amorphous oxide of Ga and Zn in the atomic ratio 5:1, Zn atom (bonded to 4 O; 3.61 Å from the defect) at interstitial H (charge -1; as H on metal; nearest metals Ga at 1.6 Å, Ga at 1.6 Å, Ga at 2.9 Å, Ga at 3.0 Å and Ga at 3.3 Å) by DFT (r2SCAN) (remark: not checked against measurements; a learned potential made the glass; usually not the lowest form at this charge; without the cell's charged background, about 0.2 eV higher per unit of positive charge; with the core hole its sign may differ) → initial-state chemical shift of the Zn 1s binding energy from its mean in the defect-free film -0.28 eV, initial-state Zn 1s core-level binding energy shift relative to the same atom in the defect-free structure -0.20 eV
amorphous In-Zn oxide (In:Zn = 1:5), Zn atom (neighbours O at 1.92, 1.95 and 1.98 Å; H at 1.76 Å; nearest metal Zn at 2.73 Å; 1.76 Å from the defect) at an O vacancy holding one H (charge +1; as H on metal; the missing O was bonded to 4 Zn; nearest metals Zn at 1.9 Å, Zn at 2.0 Å, Zn at 2.0 Å, Zn at 2.6 Å and In at 3.0 Å) by DFT (r2SCAN) (remark: not checked against measurements; a learned potential made the glass; without the cell's charged background, about 0.2 eV higher per unit of positive charge; with the core hole its sign may differ) → initial-state chemical shift of the Zn 1s binding energy from its mean in the defect-free film 0.67 eV, initial-state Zn 1s core-level binding energy shift relative to the same atom in the defect-free structure 0.88 eV
a-InGaZnO (In:Ga:Zn = 1:3:6), Zn atom (bonded to 4 O; to 5 O without the defect; 2.27 Å from the defect) at an O vacancy (charge +2; the missing O was bonded to 1 In, 1 Ga and 2 Zn; nearest metals Ga at 2.2 Å, Zn at 2.2 Å, Zn at 2.3 Å, In at 2.5 Å and Zn at 2.9 Å) by DFT (r2SCAN) (remark: not checked against measurements; a learned potential made the glass; without the cell's charged background, about 0.2 eV higher per unit of positive charge; with the core hole its sign may differ) → initial-state chemical shift of the Zn 1s binding energy from its mean in the defect-free film 0.00 eV, initial-state Zn 1s core-level binding energy shift relative to the same atom in the defect-free structure 0.49 eV
amorphous In-Ga-Zn oxide (In:Ga:Zn = 2:1:3), Zn atom (bonded to 4 O; to 5 O without the defect; 2.94 Å from the defect) at an O vacancy holding one H (charge -1; as H on metal; the missing O was bonded to 2 In and 2 Zn; nearest metals In at 1.4 Å, In at 2.3 Å, Zn at 2.4 Å, Zn at 3.1 Å and Zn at 3.1 Å) by DFT (r2SCAN) (remark: not checked against measurements; a learned potential made the glass; it may ionize in a larger cell; metals trap two of the electrons, and in HSE06 such forms are almost never as stable as charge +1; without the cell's charged background, about 0.2 eV higher per unit of positive charge; with the core hole its sign may differ) → initial-state chemical shift of the Zn 1s binding energy from its mean in the defect-free film 0.39 eV, initial-state Zn 1s core-level binding energy shift relative to the same atom in the defect-free structure 0.38 eV
a-InGaZnO (In:Ga:Zn = 5:1:6), Zn atom (bonded to 4 O; 2.09 Å from the defect) at an O vacancy (charge +2; the missing O was bonded to 4 Zn; nearest metals Zn at 2.0 Å, Zn at 2.1 Å, Zn at 2.1 Å, Zn at 2.3 Å and Ga at 3.3 Å) by DFT (r2SCAN) (remark: not checked against measurements; a learned potential made the glass; without the cell's charged background, about 0.2 eV higher per unit of positive charge; with the core hole its sign may differ) → initial-state chemical shift of the Zn 1s binding energy from its mean in the defect-free film 0.01 eV, initial-state Zn 1s core-level binding energy shift relative to the same atom in the defect-free structure 0.31 eV
a-InGaZnO (In:Ga:Zn = 5:1:3), Zn atom (bonded to 4 O and 1 H; to 4 O without the defect; 1.77 Å from the defect) at an O vacancy holding one H (charge -1; as H on metal; the missing O was bonded to 2 In and 2 Zn; nearest metals Zn at 1.7 Å, Zn at 2.0 Å, In at 2.3 Å, In at 2.4 Å and Ga at 3.5 Å) by DFT (r2SCAN) (remark: not checked against measurements; a learned potential made the glass; it may ionize in a larger cell; metals trap two of the electrons, and in HSE06 such forms are almost never as stable as charge +1; without the cell's charged background, about 0.2 eV higher per unit of positive charge; with the core hole its sign may differ) → initial-state chemical shift of the Zn 1s binding energy from its mean in the defect-free film 0.63 eV, initial-state Zn 1s core-level binding energy shift relative to the same atom in the defect-free structure 0.42 eV
a-InGaZnO (In:Ga:Zn = 4:2:3), Zn atom (bonded to 4 O; to 5 O without the defect; 2.31 Å from the defect) at an O vacancy (charge +2; the missing O was bonded to 2 In, 1 Ga and 1 Zn; nearest metals In at 2.1 Å, Zn at 2.3 Å, Ga at 2.5 Å, In at 2.7 Å and In at 3.4 Å) by DFT (r2SCAN) (remark: not checked against measurements; a learned potential made the glass; without the cell's charged background, about 0.2 eV higher per unit of positive charge; with the core hole its sign may differ) → initial-state chemical shift of the Zn 1s binding energy from its mean in the defect-free film 0.49 eV, initial-state Zn 1s core-level binding energy shift relative to the same atom in the defect-free structure 0.48 eV
amorphous oxide of In and Zn in the atomic ratio 1:2, Zn atom (bonded to 4 O; 3.19 Å from the defect) at an O vacancy (charge +2; the missing O was bonded to 2 In and 1 Zn; nearest metals In at 2.1 Å, Zn at 2.2 Å, In at 2.3 Å, Zn at 2.6 Å and Zn at 3.2 Å) by DFT (r2SCAN) (remark: not checked against measurements; a learned potential made the glass; without the cell's charged background, about 0.2 eV higher per unit of positive charge; with the core hole its sign may differ) → initial-state chemical shift of the Zn 1s binding energy from its mean in the defect-free film 0.46 eV, initial-state Zn 1s core-level binding energy shift relative to the same atom in the defect-free structure 0.38 eV
amorphous In-Zn oxide (In:Zn = 2:1), Zn atom (bonded to 5 O; 2.93 Å from the defect) at interstitial H (charge +1; as a hydroxyl; nearest metals Zn at 2.4 Å, In at 2.5 Å, In at 2.6 Å, In at 2.7 Å and Zn at 2.8 Å) by DFT (r2SCAN) (remark: not checked against measurements; a learned potential made the glass; without the cell's charged background, about 0.2 eV higher per unit of positive charge; with the core hole its sign may differ) → initial-state chemical shift of the Zn 1s binding energy from its mean in the defect-free film -0.10 eV, initial-state Zn 1s core-level binding energy shift relative to the same atom in the defect-free structure 0.07 eV
amorphous Ga-Zn oxide (Ga:Zn = 2:1), Zn atom (bonded to 4 O; 3.69 Å from the defect) at an O vacancy (charge 0; the missing O was bonded to 2 Ga and 1 Zn; nearest metals Ga at 1.5 Å, Ga at 1.6 Å, Zn at 1.6 Å, Zn at 3.7 Å and Ga at 3.8 Å) by DFT (r2SCAN) (remark: not checked against measurements; a learned potential made the glass; with the core hole its sign may differ) → initial-state chemical shift of the Zn 1s binding energy from its mean in the defect-free film 0.02 eV, initial-state Zn 1s core-level binding energy shift relative to the same atom in the defect-free structure 0.03 eV
amorphous oxide of Ga and Zn in the atomic ratio 1:5, Zn atom (bonded to 4 O; 3.79 Å from the defect) at interstitial H (charge -1; as H on metal; nearest metals Zn at 1.6 Å, Zn at 1.8 Å, Zn at 3.0 Å, Zn at 3.0 Å and Zn at 3.2 Å) by DFT (r2SCAN) (remark: not checked against measurements; a learned potential made the glass; usually not the lowest form at this charge; without the cell's charged background, about 0.2 eV higher per unit of positive charge; with the core hole its sign may differ) → initial-state chemical shift of the Zn 1s binding energy from its mean in the defect-free film -0.17 eV, initial-state Zn 1s core-level binding energy shift relative to the same atom in the defect-free structure -0.14 eV
amorphous oxide of Ga and Zn in the atomic ratio 1:1, Zn atom (bonded to 4 O; 3.87 Å from the defect) at an O vacancy (charge 0; the missing O was bonded to 2 Ga and 1 Zn; nearest metals Ga at 1.5 Å, Ga at 1.7 Å, Zn at 2.5 Å, Ga at 3.5 Å and Ga at 3.8 Å) by DFT (r2SCAN) (remark: not checked against measurements; a learned potential made the glass; with the core hole its sign may differ) → initial-state chemical shift of the Zn 1s binding energy from its mean in the defect-free film 0.41 eV, initial-state Zn 1s core-level binding energy shift relative to the same atom in the defect-free structure -0.07 eV
a-InGaZnO (In:Ga:Zn = 1:2:1), Zn atom (bonded to 5 O; 3.97 Å from the defect) at an O vacancy (charge 0; the missing O was bonded to 1 In and 2 Ga; nearest metals Ga at 1.6 Å, In at 1.9 Å, Ga at 2.4 Å, Zn at 2.8 Å and In at 3.6 Å) by DFT (r2SCAN) (remark: not checked against measurements; a learned potential made the glass; with the core hole its sign may differ) → initial-state chemical shift of the Zn 1s binding energy from its mean in the defect-free film -0.55 eV, initial-state Zn 1s core-level binding energy shift relative to the same atom in the defect-free structure -0.13 eV
amorphous In-Ga-Zn oxide (In:Ga:Zn = 1:3:2), Zn atom (bonded to 4 O; 3.43 Å from the defect) at interstitial H (charge -1; as H on metal; nearest metals Zn at 1.8 Å, In at 2.0 Å, Zn at 2.6 Å, Ga at 2.8 Å and Ga at 2.9 Å) by DFT (r2SCAN) (remark: not checked against measurements; a learned potential made the glass; usually not the lowest form at this charge; without the cell's charged background, about 0.2 eV higher per unit of positive charge; with the core hole its sign may differ) → initial-state chemical shift of the Zn 1s binding energy from its mean in the defect-free film -0.01 eV, initial-state Zn 1s core-level binding energy shift relative to the same atom in the defect-free structure -0.17 eV
a-InGaZnO (In:Ga:Zn = 1:1:4), Zn atom (bonded to 5 O; 3.79 Å from the defect) at an O vacancy (charge 0; the missing O was bonded to 2 In and 2 Zn; nearest metals In at 1.5 Å, Zn at 1.8 Å, Zn at 2.2 Å, Ga at 3.0 Å and In at 3.1 Å) by DFT (r2SCAN) (remark: not checked against measurements; a learned potential made the glass; with the core hole its sign may differ) → initial-state chemical shift of the Zn 1s binding energy from its mean in the defect-free film -0.39 eV, initial-state Zn 1s core-level binding energy shift relative to the same atom in the defect-free structure 0.18 eV
a-InGaZnO (In:Ga:Zn = 3:1:1), Zn atom (bonded to 5 O; to 4 O without the defect; 2.56 Å from the defect) at interstitial H (charge -1; as a hydroxyl; nearest metals Zn at 2.6 Å, In at 2.9 Å, In at 2.9 Å, Ga at 3.0 Å and In at 3.1 Å) by DFT (r2SCAN) (remark: not checked against measurements; a learned potential made the glass; it may ionize in a larger cell; metals trap two of the electrons, and in HSE06 such forms are almost never as stable as charge +1; without the cell's charged background, about 0.2 eV higher per unit of positive charge; with the core hole its sign may differ) → initial-state chemical shift of the Zn 1s binding energy from its mean in the defect-free film -0.29 eV, initial-state Zn 1s core-level binding energy shift relative to the same atom in the defect-free structure -0.43 eV
amorphous oxide of Ga and Zn in the atomic ratio 1:2, Zn atom (bonded to 4 O; 4.00 Å from the defect) at an O vacancy (charge 0; the missing O was bonded to 1 Ga and 2 Zn; nearest metals Zn at 1.3 Å, Ga at 1.6 Å, Zn at 1.7 Å, Zn at 3.4 Å and Ga at 3.5 Å) by DFT (r2SCAN) (remark: not checked against measurements; a learned potential made the glass; with the core hole its sign may differ) → initial-state chemical shift of the Zn 1s binding energy from its mean in the defect-free film 0.14 eV, initial-state Zn 1s core-level binding energy shift relative to the same atom in the defect-free structure -0.15 eV
a-InGaZnO (In:Ga:Zn = 1:4:1), Zn atom (bonded to 4 O; 3.97 Å from the defect) at an O vacancy holding one H (charge +1; as H on metal; the missing O was bonded to 2 Ga and 1 Zn; nearest metals Zn at 1.6 Å, Ga at 1.7 Å, Ga at 3.1 Å, Ga at 3.1 Å and Ga at 3.3 Å) by DFT (r2SCAN) (remark: not checked against measurements; a learned potential made the glass; without the cell's charged background, about 0.2 eV higher per unit of positive charge; with the core hole its sign may differ) → initial-state chemical shift of the Zn 1s binding energy from its mean in the defect-free film -0.31 eV, initial-state Zn 1s core-level binding energy shift relative to the same atom in the defect-free structure -0.45 eV
low-density a-InGaZnO$_{4}$ model with ρ = 5.24 g·cm⁻³, Zn atom (bonded to 3 O; to 4 O without the defect; 2.84 Å from the defect) at an O vacancy with one H 2.5 Å away (charge -1; as H on metal; the missing O was bonded to 1 In and 2 Zn; the metals nearest to the vacant site are Zn at 1.2 Å, In at 1.9 Å, Zn at 2.8 Å, Ga at 3.1 Å and Ga at 3.4 Å) by DFT (r2SCAN) (remark: not checked against measurements; a learned potential made the glass; metals trap two of the electrons, and in HSE06 such forms are almost never as stable as charge +1; without the cell's charged background, about 0.2 eV higher per unit of positive charge; with the core hole its sign may differ) → initial-state chemical shift of the Zn 1s binding energy from its mean in the defect-free film 1.05 eV, initial-state Zn 1s core-level binding energy shift relative to the same atom in the defect-free structure 1.26 eV